{"formula": "VZr2Si2", "sg": "P4/mbm", "xc": "PET-OMat-S (machine-learned potential)", "volume [Å³/atom]": 17}
{"formula": "PAt3", "sg": "R-3", "xc": "r²SCAN+D3(BJ)", "elastic constant C13 [GPa]": 3.82, "elastic constant C33 [GPa]": 11.72, "elastic constant C44 [GPa]": 5.69, "Poisson's ratio (Hill average)": 0.210}
{"formula": "In2AuCuPd6", "sg": "P-1", "case": "+1.6% biaxial strain in the (001) plane", "xc": "PET-OMat-S (machine-learned potential)", "energy relative to the unstrained cell [meV/atom]": 5.538, "mean in-plane stress, positive in tension [GPa]": 3.285}
{"formula": "Pd4Ir3La2", "sg": "Fmmm", "xc": "MACE-MPA-0 (machine-learned potential)", "formation energy [eV/atom]": -0.6}
{"formula": "CoNb3Zr", "sg": "R3m", "xc": "PET-OMat-S (machine-learned potential)", "remark": "without LO-TO splitting", "highest zone-center phonon frequency [cm-1]": 215}
{"formula": "NiPd3Fe4", "sg": "I4/mmm", "case": "-0.8% biaxial strain in the (001) plane", "xc": "EAM (force field)", "energy relative to the unstrained cell [meV/atom]": 0.553, "mean in-plane stress, positive in tension [GPa]": -0.893}
{"formula": "AlIn2AsSb2", "sg": "F222", "case": "+1% uniaxial strain along [001]", "xc": "BEEF-vdW", "density of states within about 0.2 eV of the Fermi level [states/eV per atom]": 0.408}
{"formula": "Sb3Te4", "sg": "R-3m", "xc": "HSE06+D3(BJ)", "density of states within about 0.2 eV of the Fermi level [states/eV per atom]": 0.398}